DFT results

When B2 TiCu (Pm-3m) (started as CsCl type) is calculated with rSCAN (remark: doubtful: it includes the strain energy of another functional's geometry), the energy difference ΔE with respect to the P-6m2 phase is -163.0 meV/atom.